Computed values

Within HSE06 on r2SCAN geometries, an H atom (of a hydroxyl; nearest O at 0.977 and 2.11 Å; its O has Ga at 1.87 Å (which has 4 O), In at 2.21 Å (6 O), Zn at 2.30 Å (5 O)) at interstitial H (charge +1; as a hydroxyl; nearest metals Ga at 2.4 Å, Zn at 2.7 Å, In at 2.7 Å, Ga at 2.8 Å and In at 3.0 Å) in amorphous 1:2:1 indium-gallium-zinc oxide (remark: such values missed their lab check, which had only other elements; a learned potential made the glass) is found to have a quadrupole coupling C_Q of ²H of 0.262 MHz and a field-gradient asymmetry η of 0.06.
aqueous-phase hydrolysis of the Si–O linkage in Si(CH$_{3}$)$_{3}$-OSiH$_{3}$, a cluster mimicking a low-dielectric-constant organosilicate, with the assistance of HF (3 further explicit waters, etchant at 1 mol/L, direct path with no adduct) was studied in PBE0-D3(BJ)/SMD//B3LYP-D4 (remark: this method missed its lab check), where its Gibbs energy of the reactant complex relative to the separated reactants (25 °C) equals 23.7 kJ/mol, its Gibbs energy of the transition state relative to the separated reactants (Si-O forms, Si-O breaks and 5 H transfers, 25 °C) equals 111.7 kJ/mol and its Gibbs energy of the product complex relative to the separated reactants (25 °C) equals 36.5 kJ/mol.
Within DFT-r2SCAN, an O atom (bonded to 2 In and 1 Ga; 2.78 Å from the defect) at interstitial H (charge -1; as a hydroxyl; nearest metals In at 2.8 Å, In at 2.8 Å, In at 2.9 Å, In at 3.0 Å and In at 3.1 Å) in amorphous In-Ga-Zn oxide (In:Ga:Zn = 2:1:1) (remark: such values missed their lab check; a learned potential made the glass; it may ionize in a larger cell; metals trap two of the electrons, and in HSE06 such forms are almost never as stable as charge +1; includes a lasting rearrangement of the glass) is found to have a quadrupole coupling C_Q of ¹⁷O of 5.48 MHz and a field-gradient asymmetry η of 0.27.
the gas-phase dissociative ionization e⁻ + InBr3(py) → InBr3⁺ + pyridine + 2 e⁻ (py: pyridine) was studied in PBE0-D3(BJ)//ωB97X-D3(BJ) (remark: not checked against measurements), where its thermochemical threshold energy at 0 K equals 11.33 eV.